{"compound": "cubic TiCu₃", "space_group": "Fm-3m", "method": "EAM (force field)", "V/N [Å³ per atom]": 14}
{"compound": "orthorhombic RuAlGa", "space_group": "Fdd2", "method": "r2SCAN", "V/N [Å³ per atom]": 14}
{"compound": "monoclinic Mg₃Y₄Ru₂", "space_group": "P2/m", "method": "r2SCAN", "V/N [Å³ per atom]": 25}
{"compound": "monoclinic SiGe₇", "space_group": "Cm", "method": "BLYP", "V/N [Å³ per atom]": 25}
{"compound": "monoclinic NiPt₇Al₄", "space_group": "Pm", "method": "r2SCAN", "V/N [Å³ per atom]": 14}
{"compound": "orthorhombic ScSe₅", "space_group": "Cmcm", "method": "rVV10", "V/N [Å³ per atom]": 27}
{"compound": "monoclinic Tl₂Pb₂Se₃", "space_group": "C2/m", "method": "PBEsol", "V/N [Å³ per atom]": 30}
{"compound": "cubic Rb₂PoBr₆", "space_group": "Fm-3m", "method": "HSE06", "V/N [Å³ per atom]": 38}
{"compound": "In2Te", "space_group": "P-3m1", "method": "SevenNet-l3i5 (machine-learned potential)", "remark": "doubtful: it relaxed to a cell whose proportions differ from the given one's by over 8%", "V/N [Å³ per atom]": 33}
{"compound": "Sc4Y4As4BiSb3", "space_group": "R3m", "method": "HSE06", "V/N [Å³ per atom]": 25}
{"compound": "tetragonal Ba₄Ir₃RhSb₄F₄", "space_group": "I-42m", "method": "PET-MAD-S 1.6 (machine-learned potential)", "V/N [Å³ per atom]": 23}
{"compound": "cubic CdIrRhAl", "space_group": "F-43m", "method": "PBEsol", "V/N [Å³ per atom]": 15}